Simulation summary

* Cs6Au2I3Br in C2/m: r²SCAN+rVV10 Cs 5p orbital occupancy per atom 6.0, occupied Cs 5p band centre relative to the VBM -7.29 eV, Au 5d orbital occupancy per atom 10, occupied Au 5d band centre relative to the VBM -1.05 eV, I 5p orbital occupancy per atom 5.7, occupied I 5p band centre relative to the VBM -0.78 eV